Simulation summary

Task: estimate the harmonic transition-state theory on optB88-vdW//rev-vdW-DF2 result for the reaction AlH3* → AlH2* + H* on Pt(111) (remark: the same calculation in rev-vdW-DF2 missed its lab check on barriers).
Answer: log10 of the forward rate constant in s⁻¹ (200 °C) 13.0, log10 of the forward rate constant in s⁻¹ (300 °C) 13.1, log10 of the forward rate constant in s⁻¹ (400 °C) 13.1 and log10 of the reaction probability per collision from the gas (300 °C) 0.0